Computed values

H2O adsorbed on a full inhibitor layer of pyrrole (bound by pyrrole + OH* → C4H4N* + H2O; 3.3 per nm²) on a-HfO2 with a surface OH coverage of 6.7 per nm² (1.19 nm² cell) was studied in r2SCAN+rVV10 (remark: one patch of a glass that a learned potential made), where its shortest distance from the molecule's O to the surface's Hf equals 2.38 Å and its net Bader charge of the adsorbed molecule equals 0.00 e.